{"compound": "cubic Fe₂La₂O₇", "space_group": "Fd-3m, no. 227", "method": "r2SCAN+U", "magnetic moment [μB/atom]": 0.73}
{"compound": "monoclinic Cd₂CuTeO₆", "space_group": "C2/m, no. 12", "method": "r2SCAN shifted to the HSE06 gap", "refractive index at 589 nm (at 5° from a)": 2.06, "refractive index at 589 nm (nearly perpendicular to the ab plane)": 2.25, "refractive index at 589 nm (along b)": 2.29}
{"compound": "monoclinic Cu₂Mg₃La₂", "space_group": "C2/m, no. 12", "method": "r2SCAN", "quadrupole coupling size (Cu) [MHz]": 31.4, "highest NQR line (Cu) [MHz]": 16.1}
{"compound": "orthorhombic CrAlRbF₆", "space_group": "Imma, no. 74", "method": "HSE06", "sizes of the largest moments within atomic spheres (Cr) [μB]": 3.15}